Simulation summary

r2SCAN gives Sc3Mg2Hf2 (No. 65) an elastic shear modulus of 34.3 GPa, an elastic modulus (E) of 86.5 GPa, a Poisson's ratio of 0.26, a mass density of 5.46 g/cm^3, an incompressibility K of 60.5 GPa and an A^U of 3.5.
r2SCAN predicts that Ca5Ag5Zn2 (No. 12) has a ρλ along the worst axis of 24.6 ×10⁻¹⁶ Ω m².
r²SCAN+rVV10 gives Sr2Pt (C2/m) a Drude plasma frequency of 2.53 eV, an rms electron group velocity at E_F of 4.40 ×10⁵ m/s, a resistivity–mean free path product (ρλ) of 36.1 ×10⁻¹⁶ Ω m², a smallest principal plasma frequency of 2.30 eV, a plasma frequency along the direction where it is highest of 2.93 eV and a best-axis ρλ of 28.6 ×10⁻¹⁶ Ω m².
r²SCAN+rVV10 shifted to the HSE06 gap gives Te6O11Br2 (No. 63) a static index of refraction (electronic only) of 2.28, a high-frequency dielectric constant ε_∞ of 5.22, an index of refraction at 589 nm of 2.39, a zero-frequency electronic birefringence Δn(0) of 0.084, a refractive-index anisotropy at 589 nm of 0.102 and an Abbe number of 16.
r2SCAN gives NaBiSiS4 (No. 14) a volume per atom of 24.4 Å³/atom.
r²SCAN+rVV10 predicts that Rb2Sr2NpS6 (No. 12) has a Np-projected spin moment magnitude from a calculation with spin-orbit coupling of 1.49 μB.
r2SCAN gives Ca3Zn9Ga2 (No. 71) a density of states at the Fermi energy of 0.34 per eV per atom.
r2SCAN predicts that RuAsSe (No. 4) has an n-type DOS effective mass of 4.6 m₀, a CB effective density of states at room temperature of 2.4e+20 cm^-3, an E_CB2 − E_CB1 of 0.00 eV, a hole effective mass m_h* of 1.2 m₀, a hole density-of-states effective mass of 1.5 m₀ and an effective DOS N_v (T = 300 K) of 4.6e+19 cm^-3.
r2SCAN predicts that V9Cu (No. 65) has a V 3d partial density of states at the Fermi level per eV per V atom of 1.22 and a Cu 3d partial density of states at the Fermi level per eV per Cu atom of 0.14.
r²SCAN+U shifted to the HSE06 gap predicts that CsV(SO4)2 (No. 148) has a threshold energy for direct absorption of 1 per micrometer of 3.50 eV, a calculated absorption onset energy minus bandgap of 0.22 eV, a threshold energy for direct absorption of 10 per micrometer of 5.03 eV, an absorption coefficient at 589 nm from direct transitions of 0.00 per μm and a maximum theoretical PV efficiency for a 0.5-micrometer-thick absorber (direct absorption only) of 0.9 %.
r2SCAN predicts that PtSc6O12 (R-3) has a Pt-projected spin moment magnitude from a calculation with spin-orbit coupling of 0.00 μB, an O-projected spin moment magnitude from a calculation with spin-orbit coupling of 0.00 μB and a total spin magnetization with SOC of 0.00 μB per formula unit.
r²SCAN+rVV10 predicts that Np-237 Moessbauer spectrometry of Cs3Sc3NpS8 (No. 166) has a Np isomer shift relative to NpAl2 of -6 mm/s.
r²SCAN+U predicts that Fe2O(CO3)2 (No. 150) has an average partial charge on iron by Bader partitioning of 1.91 e, an average partial charge on carbon by Bader partitioning of 2.40 e and an average partial charge on oxygen by Bader partitioning of -1.23 e.
r2SCAN predicts that Zr6CoSe2 (P-62m) has a volume per atom of 19.3 Å³/atom.
r2SCAN predicts that Ca6ZnGa3 (No. 11) has a Ca 3d partial density of states at the Fermi level per eV per Ca atom of 0.29, a Zn 3d partial density of states at the Fermi level per eV per Zn atom of 0.005, a Ga 4s partial density of states at the Fermi level per eV per Ga atom of 0.031 and a Ga 4p partial density of states at the Fermi level per eV per Ga atom of 0.20.
r²SCAN+U shifted to the HSE06 gap gives Cu3Co9O16 (No. 21) a n_a(589 nm) of 2.65, a n (E ∥ b, λ = 589 nm) of 2.68 and a refractive index at 589 nm for light polarized along c of 2.68.